DFT results

Im-3m K(100) on Aem2 Bi2TeO5(100) by r2SCAN+rVV10 (remark: this method failed a lab check: work of separation) → work of separation 0.34 J m⁻²
P213 PtAl(110) on a F-43m ZnTe(110) substrate by r2SCAN+rVV10 (remark: this method failed a lab check: work of separation) → work of separation 1.23 J m⁻²
C2/c SrAl4O7(100) on a P21/m HfSe3(001) substrate by r2SCAN+rVV10 → work of separation 0.31 J m⁻², closest atomic contact across the interface 2.93 Å, dipole-induced potential shift at the interface -0.04 eV
I4/m Nb5Se4(100) on a Fm-3m KBr(100) substrate by r2SCAN+rVV10 (remark: this method failed a lab check: work of separation) → work of separation 0.19 J m⁻²
P4/mmm TiAl(110) on R-3m NaErS2(10-14) by r2SCAN+rVV10 (remark: this method failed a lab check: work of separation) → work of separation 1.53 J m⁻²
P63mc GaN(11-20) on a P-31m BaSb2O6(10-12) substrate by r2SCAN+rVV10 → work of separation 1.51 J m⁻², closest atomic contact across the interface 1.94 Å, dipole-induced potential shift at the interface 0.63 eV
Ti(0001) deposited on ThO2(111) by r2SCAN+rVV10 (remark: this method failed a lab check: a work of adhesion's change between two substrates) → work of separation 2.02 J m⁻², Wad (capped at 2γ_metal) 2.02 J m⁻², contact angle θ 99 °
Pnma LaYO3(100) on a Pmc21 ScAlN2(010) [wurtzite (10-10)] substrate by r2SCAN+rVV10 → work of separation 2.01 J m⁻², closest atomic contact across the interface 1.99 Å, dipole-induced potential shift at the interface 0.60 eV